DFT results

| Compound | Symmetry | Case | Theory | Lowest optical phonon at the zone centre (negative if imaginary) [cm⁻¹] |
|---|---|---|---|---|
| Na₂CuRhCl₆ | R3 | - | r²SCAN | 65.45 |
| Pb3CdS2Se2 | R3m | -4.5% uniaxial strain along [11-20] | GGA-PBEsol | 39.34 |
| LaYAgZn | P4mm | - | GGA-PBEsol | 76.29 |
| Ge3Si | Pmma | +3% biaxial strain in the (010) plane, other dimensions held | Tersoff (force field) | 98.82 |